Task: estimate the AM05 result for PtRhB2 in I-4m2.
Answer: electronic density of states near the Fermi level (within about 0.2 eV) 0.470 states/eV per atom and Fermi-surface average of v_F 4.902 10⁵ m/s

Task: estimate the DFT (PBEsol) result for RbScC2O6 in R-3.
Answer: one-third of the trace of the high-frequency dielectric tensor 2.939, n_avg (long-wavelength limit, mean over directions) 1.714 and extraordinary minus ordinary refractive index -0.277

Q: What does optB86b-vdW give for Ba3Sc4O9 in R-3 (remark: doubtful: it includes the strain energy of another functional's geometry)?
A: The heat of formation is -3.51 eV atom⁻¹.

Q: What does r2SCAN+SOC give for Ti3MnFe2 in P4/mmm (under 8 GPa pressure)?
A: The magnetic moment is 0.09 μB/atom.